Calculated properties

With r2SCAN+D3(BJ)-ATM, we obtain for ZrSe2I2 (space group C2/m) (+1% biaxial strain in the (001) plane) an energy difference ΔE with respect to the unstrained lattice of 1.389 meV atom⁻¹ and a ⟨σ∥⟩ (tension positive) of 0.663 GPa.
With vdW-DF3-opt1, we obtain for SiC (space group P-6m2, No. 187) (+0.5% uniaxial strain along [11-20]) an energy difference ΔE with respect to the unstrained lattice of 0.461 meV atom⁻¹ and a uniaxial tensile stress (negative in compression) of 2.294 GPa.
With DFT-LDA, we obtain for 2H-WSe2 (-3% uniaxial strain along [0001], other dimensions held) an energy difference ΔE with respect to the unstrained lattice of 3.916 meV atom⁻¹ and a uniaxial tensile stress (negative in compression) of -2.260 GPa.
Calculations on Zr8AgAuIn2 (space group C2/m) (+3% biaxial strain in the (001) plane, other dimensions held) with r2SCAN meta-GGA (remark: doubtful) yield an energy difference ΔE with respect to the unstrained lattice of 22.88 meV atom⁻¹.